Calculated properties

tetragonal LiCa2YHf3ZrO12 (100) [P41]
functional: r²SCAN
surface energy: 1.29 J/m2

Ta2C(01-11)/CaO(100) interface, coincidence cell 2
functional: r2SCAN+rVV10
shortest interatomic distance across the interface: 2.01 angstrom
interface dipole potential: 2.84 eV

Pna21 ZnCl2(110) on Pmn21 Cu2CdSiS4(110), fit 2
functional: r2SCAN+rVV10 with HSE06 band edges
valence-band offset (ZnCl2 minus Cu2CdSiS4): -2.78 eV
conduction-band offset (ZnCl2 minus Cu2CdSiS4): 0.434 eV

Ti5Te4(110)/ZrSi2(001) interface
functional: r2SCAN+rVV10
separation work: 1.32 J/m2
shortest interatomic distance across the interface: 2.47 angstrom
ΔΦ (Ti5Te4 relative to ZrSi2): -0.598 eV

single-layer WSSe (Se side down)/Au(111) interface
functional: r2SCAN+rVV10
unrelaxed interfacial cleavage energy: 0.603 J/m2
out-of-plane spacing between the 2D layer and the electrode: 2.97 angstrom
contact work function: 5.25 eV
vacuum level with the sheet relative to that without it: -0.131 eV

Fm-3m K2Te(111) on R-3m Ba3V2O8(0001)
functional: r2SCAN+rVV10
separation work: 0.746 J/m2
shortest interatomic distance across the interface: 2.81 angstrom
interface dipole potential: 1.11 eV

TaB2(10-12)/CdF2(110), coincidence cell 2
functional: r2SCAN+rVV10 with HSE06 band edges
remark: this method failed a lab check: a barrier's change between two metals on one substrate
electron Schottky barrier: 0.00970 eV
hole Schottky barrier: 5.21 eV

In4Sn3O12(001)/rhombohedral Al2O3(0001) interface
functional: r2SCAN+rVV10
separation work: 1.86 J/m2
shortest interatomic distance across the interface: 1.77 angstrom
interface dipole potential: 0.421 eV

tetragonal Sr2CaCd2Sb2F4 [I4/mmm]
functional: r2SCAN+rVV10
bulk elastic modulus: 57 GPa

Fe(110)/BiOCl(001) interface, coincidence cell 2
functional: r2SCAN+rVV10
shortest interatomic distance across the interface: 2.36 angstrom
interface dipole potential: 0.545 eV

film of RbF(100) on Ca3WO6(10-1), coincidence cell 2
functional: r2SCAN+rVV10 with HSE06 band edges
valence-band offset (RbF minus Ca3WO6): -2.50 eV
conduction-band offset (RbF minus Ca3WO6): 0.626 eV

Tb(0001)/TiSi2(001) (Fddd) interface
functional: r2SCAN+rVV10
separation work: 3.03 J/m2
shortest interatomic distance across the interface: 2.71 angstrom
ΔΦ (Tb relative to TiSi2): -0.250 eV

Si0.8125Ge0.1875/Si0.6875Ge0.3125 interface (substrate: Si(110))
functional: HSE06 with spin–orbit coupling
conduction-band offset (Si0.6875Ge0.3125 minus Si0.8125Ge0.1875): 0.0266 eV
valence-band offset (Si0.8125Ge0.1875 minus Si0.6875Ge0.3125): -0.134 eV
theoretical band gap of Si0.8125Ge0.1875: 0.955 eV
theoretical band gap of Si0.6875Ge0.3125: 0.848 eV

Pt2Si(101)/tetragonal HfO2(100) interface
functional: r2SCAN+rVV10
remark: this method failed a lab check: work of separation
separation work: 0.970 J/m2

MgS(100)/Si2CN4(100) interface
functional: r2SCAN+rVV10
separation work: 0.676 J/m2
shortest interatomic distance across the interface: 2.02 angstrom
interface dipole potential: -1.53 eV

LuTi on amorphous HfO2
functional: r2SCAN with HSE06 band edges
remark: a learned potential made the glass; doubtful
hole Schottky barrier: 4.57 eV

Pt(111)/hexagonal CdS(0001)A
functional: r2SCAN+rVV10 with HSE06 band edges
remark: this method failed a lab check: a barrier's change between two metals on one substrate
electron Schottky barrier: 1.25 eV
hole Schottky barrier: 0.942 eV
experiment: Pt on CdS: Schottky barrier for electrons = 1.1 eV (300 K, n-type, highest reported value)

LiI(111)/MgB4(100) interface
functional: r2SCAN+rVV10
separation work: 0.606 J/m2
shortest interatomic distance across the interface: 2.33 angstrom
interface dipole potential: -0.176 eV

cubic Gd3MgO [Pm-3m]
functional: r²SCAN
bulk elastic modulus: 67 GPa

LaRh(001)/LaTaO4(100) interface
functional: r2SCAN+rVV10
remark: this method failed a lab check: work of separation
separation work: 1.57 J/m2

bcc W(110)/cubic ZnS(110)
functional: r2SCAN+rVV10 with HSE06 band edges
remark: this method failed a lab check: a barrier's change between two metals on one substrate
electron Schottky barrier: 0.669 eV
hole Schottky barrier: 2.73 eV

hexagonal Ta2Ni3Zn [P63/mmc]
functional: r²SCAN
remark: the magnetic order is undecided
maximum magnetic moment on an individual atom: 0.37 μB
magnetization: 0.26 T
absolute spin polarisation at the Fermi level: 18 %
energy gain of the FM state over the most stable alternative spin configuration: 4 meV per magnetic atom

tetragonal ZrOsB (101) [I41md]
functional: r²SCAN
surface energy: 1.49 J/m2

film of Al(111) on MgO(110)
functional: r2SCAN+rVV10
vertical distance across the interface: 2.25 angstrom

tetragonal NaCdZnAlS4 [I-4]
functional: r²SCAN
theoretical density: 3.29 g/cm3
decomposition energy ΔE_d (compound minus competing phases): 25 meV/atom
cohesive energy: 3.51 eV per atom

KTaO3(100)/SrTiO3(100) interface
functional: r2SCAN+rVV10
separation work: 1.16 J/m2
shortest interatomic distance across the interface: 2.03 angstrom
interface dipole potential: -2.65 eV

film of NaCl(100) on cubic CdS(100)
functional: r2SCAN+rVV10 with HSE06 band edges
valence-band offset (NaCl minus CdS): -1.76 eV
conduction-band offset (NaCl minus CdS): 2.81 eV

SrF2(111)/AlF3(01-12) interface
functional: r2SCAN+rVV10
separation work: 1.01 J/m2
shortest interatomic distance across the interface: 1.77 angstrom
interface dipole potential: -2.72 eV

Cu(100)/ZnSiN2(010) interface
functional: r2SCAN+rVV10
shortest interatomic distance across the interface: 2.01 angstrom
interface dipole potential: -0.198 eV

NaCl(110)/LaFeO3(100) interface
functional: r2SCAN+rVV10
separation work: 0.886 J/m2
shortest interatomic distance across the interface: 2.38 angstrom
interface dipole potential: -0.0282 eV

BeO(0001)B/Mg2PN3(100) interface, coincidence cell 2
functional: r2SCAN+rVV10
separation work: 2.01 J/m2
shortest interatomic distance across the interface: 1.57 angstrom
interface dipole potential: 0.407 eV

Pm-3m VRh3(110) on R-3c LaAlO3(11-20)
functional: r2SCAN+rVV10
remark: this method failed a lab check: work of separation
separation work: 2.46 J/m2